1. Dy2Fe12P7 (Pm): DFT-r2SCAN plasma frequency 1.18 eV, rms Fermi velocity 1.15 ×10⁵ m/s, resistivity times mean free path 44.2 ×10⁻¹⁶ Ω m², lowest plasma frequency 1.11 eV, highest plasma frequency 1.27 eV, resistivity times mean free path along best axis 39.0 ×10⁻¹⁶ Ω m²
2. Mg4Pt2AlSi (P-6m2): DFT-r2SCAN permittivity at 633 nm (ε1) 6.7, permittivity at 633 nm (ε2) 17
3. Mg2Ga6Al (Amm2): DFT-r2SCAN nearest neighbours (Ga–Ga) 2.62 Å, nearest neighbours (Ga–Al) 2.75 Å, nearest neighbours (Mg–Ga) 2.80 Å
4. CsNaPbO3 (Cmcm): DFT-r2SCAN calculated least direct gap 1.41 eV, calculated band gap with spin-orbit coupling 1.39 eV